First-principles data

When SnGeO3 in P21/c is calculated with HSE06+D3, the magnetization M is 0.00 μ_B/atom. We ran GGA-PBEsol on TlPd2Se3 in R-3m, no. 166 and found that its magnetization M is 0.00 μ_B/atom. When CeZrRe3Ru in P-3m1 is calculated with GGA-PBE, the magnetization M is 0.00 μ_B/atom. We ran r²SCAN on MgNiSb in Pnma, no. 62 and found that its magnetization M is 0.00 μ_B/atom. We ran r2SCAN+rVV10 on CaSn2P2 in R-3m, no. 166 and found that its magnetization M is 0.00 μ_B/atom. When LaSnI in R-3m is calculated with r2SCAN+rVV10, the magnetization M is 0.00 μ_B/atom. We ran r2SCAN+D4 on FeOCl-type ZrNBr and found that its magnetization M is 0.00 μ_B/atom. We ran GGA-PBE on β-WP2 and found that its magnetization M is 0.00 μ_B/atom. When TaTeSe4 in Cmc2_1, no. 36 is calculated with optB86b-vdW, the magnetization M is 0.00 μ_B/atom. When ThSn3N in R-3m, no. 166 is calculated with GGA-PBE, the magnetization M is 0.00 μ_B/atom. We ran r²SCAN on YUSi in P4/nmm, no. 129 and found that its magnetization M is 0.22 μ_B/atom. When monoclinic Li3InCl6 in C2/m, no. 12 is calculated with r2SCAN+rVV10, the magnetization M is 0.00 μ_B/atom. When PbCdF4 in P2/c, no. 13 is calculated with r²SCAN, the magnetization M is 0.00 μ_B/atom. When Ag2GeTe3 in Imm2, no. 44 is calculated with r2SCAN+rVV10, the magnetization M is 0.00 μ_B/atom. When Tl2AlF5 in P4/mmm, no. 123 is calculated with r2SCAN+rVV10, the magnetization M is 0.00 μ_B/atom. We ran r2SCAN+rVV10 on Pa2Mo in I4/mcm, no. 140 and found that its magnetization M is 0.00 μ_B/atom. When BiTeI in P3m1, no. 156 is calculated with rev-vdW-DF2, the magnetization M is 0.00 μ_B/atom. When Rh3Ga2Ge5 in I4/mmm, no. 139 is calculated with r²SCAN, the magnetization M is 0.00 μ_B/atom. We ran r²SCAN on BaCu2 in P6/mmm, no. 191 and found that its magnetization M is 0.00 μ_B/atom. When Rb2ZrO3 in C2/m, no. 12 is calculated with r2SCAN+rVV10, the magnetization M is 0.00 μ_B/atom. We ran r²SCAN on Be2PI in Pna21 and found that its magnetization M is 0.00 μ_B/atom. When RbCuCl2 in R-3m is calculated with r2SCAN+rVV10, the magnetization M is 0.00 μ_B/atom. When AgPaTe3 in Cmcm is calculated with r2SCAN+rVV10, the magnetization M is 0.00 μ_B/atom. We ran r²SCAN on NdNi2GeSi in I4mm (remark: 4f moments left out) and found that its magnetization M is 0.00 μ_B/atom.